DFT results

tetragonal (P42/nmc) Hf0.5Zr0.5O2 with Sn on 6.25% of the cation sites, clamped to the polar phase's (001) plane at -2% biaxial strain, in its own lowest orientation, one quasi-random Hf15Zr15Sn2O64 cell | DFT-r2SCAN (remark: the same calculation in r2SCAN+rVV10 missed its lab check; the tetragonal cell has distorted in this method) | energy relative to the polar o-phase (Pca2_1) film 42.6 meV per formula unit
amorphous SiOCN (hydrogen content 11 at.%, cell composition Si<sub>40</sub>O<sub>40</sub>N<sub>18</sub>C<sub>10</sub>H<sub>14</sub>), reaction Si-C + HCl → Si-Cl + H-C of one molecule with one Si-C bond, in the product, for one typical 2.02 Å Si–C bond, with the attacked Si bonded to 2 O and 2 C and the leaving C to 4 Si at 100°, 110° and 122° to the bond | r2SCAN+rVV10 (remark: the glass is a bond-switching model; other bonds change too) | Si–C distance for the scissile bond (attacked to departing atom) 3.76 Å | distance between the attacked Si and the Cl of the molecule 2.27 Å | distance between the Cl of the molecule and the transferred H 3.96 Å | C(leaving)–H(transferred) distance 1.11 Å
reaction Ti(CH3)2Cp2* → Ti(CH2)(CH3)Cp2* + H* on Si/Ti-terminated Ti5Si3(0001) | harmonic transition-state theory on RPBE//rev-vdW-DF2 (remark: a bond is so stretched that an adsorbate may be little more than its pieces; the program warned about an electronic state; an adsorbate's ring lies on the surface, and has nearly left its metal; only an estimate, as no saddle converged) | 300 °C reverse rate constant per site at unit coverages, log10(k/s⁻¹) -2.7
diffusion of the pair of substitutional Ta and a vacancy on Al sites in bulk CsCl-type IrAl | DFT-r2SCAN (remark: not checked against measurements) | migration energy 4.38 eV
amorphous indium-zinc oxide (2:1 In:Zn), O atom (bonded to 2 In and 2 Zn; to 2 In and 1 Zn without the defect; 3.05 Å from the defect) at an O vacancy holding one H (charge -1; as H on metal; the missing O was bonded to 3 In and 1 Zn; nearest metals In at 1.9 Å, In at 2.1 Å, In at 2.6 Å, Zn at 2.7 Å and In at 2.9 Å) | DFT-r2SCAN (remark: such values missed their lab check; a learned potential made the glass; it may ionize in a larger cell; metals trap two of the electrons, and in HSE06 such forms are almost never as stable as charge +1) | ¹⁷O quadrupole coupling constant (C_Q) 3.82 MHz | quadrupole asymmetry parameter η 0.53
zinc blende ZnS with Cd on 4.17% of the cation sites, stress-free, one quasi-random Zn46Cd2S48 cell | HSE06 on r2SCAN+rVV10 geometries (remark: not checked against measurements) | energy above the wurtzite phase -3.0 meV per formula unit
amorphous oxide with a metal composition of In:Ga:Zn = 2:3:1, In atom (bonded to 5 O; 2.53 Å from the defect) at an O vacancy (charge +2; the missing O was bonded to 2 Ga and 1 Zn; nearest metals Zn at 2.2 Å, In at 2.5 Å, Ga at 2.7 Å, Ga at 3.0 Å and Zn at 3.2 Å) | DFT-r2SCAN (remark: such values missed their lab check, which had only other elements; a learned potential made the glass; the sign means little, as η is near 1) | ¹¹⁵In NQCC (C_Q) -259 MHz | quadrupole asymmetry parameter η 0.91
amorphous gallium-zinc oxide (1:1 Ga:Zn), Ga atom (bonded to 4 O; 3.58 Å from the defect) at an O vacancy (charge 0; the missing O was bonded to 2 Ga and 1 Zn; nearest metals Ga at 1.5 Å, Ga at 1.6 Å, Zn at 2.3 Å, Zn at 3.3 Å and Ga at 3.6 Å) | DFT-r2SCAN (remark: not checked against measurements; a learned potential made the glass; with the core hole its sign may differ) | initial-state ΔBE(Ga 1s) vs. the Ga mean in the defect-free film 0.06 eV | Ga 1s binding energy shift in the initial-state approximation, relative to the same atom without the defect -0.14 eV